DFT results

crystal & symmetry & system & measured & theory & remark & result \\
\hline
FeVO4 & Immm, #71 & - & FeVO4 (P-1): formation enthalpy -277.72 kcal/mol (298 K) & LAK & doubtful: it includes the strain energy of another functional's geometry & formation energy -2.12 eV atom⁻¹ \\
stannite-type Cu2CoSnSe4 & - & ε_biax = -1.2% in the (110) plane & - & DFT (PBEsol) & - & magnetic moment per atom 0.30 Bohr magnetons per atom \\
AgCuHgI4 & P222, #16 & - & - & GFN1-xTB (tight binding) & - & bulk modulus B_0 17 GPa \\
Ag3Zn3Sn2 & Pm, #6 & - & - & r2SCAN meta-GGA & - & formation energy 0.09 eV atom⁻¹ \\
In2GaTlSb4 & Pm, #6 & - & - & DFT (PBEsol) & - & formation energy -0.01 eV atom⁻¹ \\
Ni & Fm-3m & started as fcc & C12 152 GPa (single crystal, 298 K), C44 124 GPa (fcc, single crystal), ordered moment 0.6 μB (fcc, for Ni, 0 K, neutron diffraction), Poisson's ratio 0.312 (polycrystal, 293 K, soft), longitudinal speed of sound 5850 m/s, transverse speed of sound 2.96 km/s (polycrystal, 293 K) & DFT-LDA & - & stiffness matrix element C12 212.1 GPa; stiffness matrix element C44 156.8 GPa; maximum local spin moment 0.652 Bohr magnetons; ν_VRH 0.308; polycrystalline P-wave velocity 6.520 km/s; polycrystalline transverse sound velocity 3.432 km/s \\
In5PAs4 & I-4m2 & +3% uniaxial strain along [110], other dimensions held & - & DFT (PBEsol) & - & strain energy per atom 5.852 meV per atom; σ_uniaxial (tensile > 0) 2.380 GPa \\
SnLa2TiO6 & R-3, #148 & - & - & SevenNet-l3i5 (machine-learned potential) & - & Voigt–Reuss–Hill shear modulus 33.66 GPa; Young's modulus E in the Hill approximation 89.84 GPa; stiffness matrix element C11 189.1 GPa; stiffness matrix element C12 108.8 GPa; stiffness matrix element C13 36.97 GPa; stiffness matrix element C33 121.4 GPa \\
AlNO4 & P3121, #152 & +4.5% shear, axes [0001] and [1-100] & - & DFT (PBEsol) & doubtful & direction-averaged hole mass m_h (harmonic mean) 5.156 m₀ \\
NbMoTe4 & - & free-standing 2D crystal & - & DFT (PBE) & - & a-axis lattice constant 3.359 Å; b-axis length 6.571 Å; mean nearest-neighbour distance 2.782 Å; thickness d from the bottommost to the topmost atom 4.265 Å; smallest first-neighbour distance of molybdenum 2.729 Å; longest Mo–X distance (X = first-shell neighbor) 2.934 Å \\
moncheite (PtTe2) & - & - & - & DFT-LDA & doubtful & ⟨v_F⟩ 5.728 10⁵ m/s \\
NbMoSSe3 & P3m1, #156 & - & - & DFT-LDA & - & N(E) within ~0.2 eV of E_F 0.485 states/eV per atom \\
CaAg & Cmcm, #63 & - & - & DFT (PBE) & - & N(E) within ~0.2 eV of E_F 0.588 states/eV per atom; ⟨v_F⟩ 5.566 10⁵ m/s \\
Al2PAs & P3m1, #156 & - & - & r2SCAN meta-GGA & - & Voigt–Reuss–Hill shear modulus 46.83 GPa; Young's modulus E in the Hill approximation 118.2 GPa; stiffness matrix element C11 151.8 GPa; stiffness matrix element C12 55.91 GPa; stiffness matrix element C13 39.00 GPa \\
In2AsSb & P-4m2, #115 & under 4.5 GPa pressure & - & RPBE & without LO-TO splitting & highest Γ-point phonon frequency 209 cm^-1 \\
K2YTe2F & Cmmm, #65 & - & - & DFT (PBE) & - & theoretical energy gap 0.98 eV \\
24R-SiC & R3m, #160 & under 4 GPa pressure & SiC (4H, P63mc) at ambient pressure: hole mass 1 m_e (300 K) & GFN1-xTB (tight binding) & - & direction-averaged hole mass m_h (harmonic mean) 0.890 m₀ \\
RbWP2F & P4/mmm, #123 & - & - & optB86b-vdW & - & formation energy -0.61 eV atom⁻¹ \\
InPO4 & P3121, #152 & +1.5% shear, axes [1-100] and [11-20] & - & r2SCAN meta-GGA & - & strain energy per atom 0.096 meV per atom; τ 0.107 GPa \\
NbWSe3Te & P3m1, #156 & ε_biax = -1.5% in the (0001) plane & - & PBE+D3(BJ) & - & V/N 21.0 A^3/atom \\
LuVHg & Fmm2 & - & - & DFT (PBEsol) & - & θ_D from elastic constants 207.9 K \\
ZnIn2Se4 & Aem2, #39 & - & ZnIn2Se4 (defect chalcopyrite, I-4): density 5.44 g/cm³ & DFT (PBEsol) & - & mass density 5.502 g cm⁻³; mean nearest-neighbour distance 2.515 Å; a-axis lattice constant 8.021 Å; b-axis length 8.029 Å; unit-cell parameter c 11.45 Å \\
Ge2V2Te5 & P-3m1 & - & - & HSE03 & - & magnetic moment per atom 0.45 Bohr magnetons per atom \\
baddeleyite-type TiO2 & P21/c, #14 & - & TiO2 (anatase, I41/amd): smallest direct gap 3.5 eV & DFT (PBE) & - & theoretical lowest direct bandgap 2.399 eV \\